{"formula": "Ga2AlAs3", "sg": "P31m", "xc": "r²SCAN", "calculated min. direct gap [eV]": 1.153}
{"formula": "AlSiO3", "sg": "P-31m", "case": "(10-10) surface, 16.4 Å film", "xc": "HISS", "calculated min. direct gap [eV]": 5.933}
{"formula": "YClBr2", "sg": "C2/m", "case": "2D sheet, 1 layer", "xc": "HISS", "calculated min. direct gap [eV]": 6.113}
{"formula": "SiSe", "sg": "Cmc21", "case": "sheet, 2 layers", "xc": "rVV10", "calculated min. direct gap [eV]": 0.651}
{"formula": "Pb2CdSSe2", "sg": "I4mm", "case": "(110) surface, 11.9 Å film", "xc": "mBEEF", "calculated min. direct gap [eV]": 1.535}
{"formula": "Na3LaCl6", "sg": "R-3", "xc": "HLE17", "remark": "doubtful", "calculated min. direct gap [eV]": 2.671}
{"formula": "Ta2S3", "sg": "P2_1/m", "case": "(110) surface, 8.6 Å film", "xc": "GGA-PBEsol", "remark": "doubtful: the gap is so narrow that the bands may be crossed or inverted", "calculated min. direct gap [eV]": 0.196}
{"formula": "CaPS3", "sg": "R-3", "case": "2D sheet, 2 layers", "xc": "LDA", "calculated min. direct gap [eV]": 2.690}